Simulation summary

ZnSnSeTe (Amm2) was studied in HSE06 (remark: doubtful: it includes the strain energy of another functional's geometry), where its formation energy per atom equals -0.15 eV atom⁻¹.